- In$_{3}$AuAl$_{2}$Sb$_{6}$ (space group #25): PET-MAD-S 1.6 (machine-learned potential) volume 32.0 Å³/atom
- Sc5Ge3 (space group P63/mcm), +1.5% biaxial strain in the (0001) plane: DFT-PBEsol volume 20.0 Å³/atom
- BaMgCu$_{2}$P$_{2}$ (space group #164), (10$\bar{1}$0)-plane biaxial strain: +3%: DFT-PBEsol volume 18.9 Å³/atom
- GeSc$_{4}$Se$_{7}$ (space group #164), ε_[11$\bar{2}$0] = +2.25%, uniaxial: rev-vdW-DF2 volume 24.1 Å³/atom
- BaCaSn$_{2}$O$_{6}$ (space group #38): DFT (r2SCAN) volume 13.6 Å³/atom
- Ti$_{3}$NbSe$_{8}$ (space group #187): r²SCAN+D3(BJ) volume 21.7 Å³/atom
- Pd$_{3}$Cu$_{3}$Au$_{2}$ (space group #65), (001)-plane biaxial strain: +1%: SevenNet-l3i5 (machine-learned potential) volume 14.9 Å³/atom
- Ir$_{3}$B$_{2}$ (space group #74): PET-OMat-S (machine-learned potential) volume 11.9 Å³/atom
- CH$_{4}$N$_{2}$O (space group #62), at 2 GPa: CHGNet 0.3.0+D3(BJ) (machine-learned potential) volume 7.3 Å³/atom
- Ti$_{2}$V$_{2}$C$_{3}$ (space group #160), at 12 GPa: WC volume 10.0 Å³/atom
- LaYNi$_{2}$Ge$_{4}$ (space group #38), (001)-plane biaxial strain: +0.75%: DFT (r2SCAN) volume 18.6 Å³/atom
- Zn3SSe2 (space group P3m1): DFT (r2SCAN) volume 21.6 Å³/atom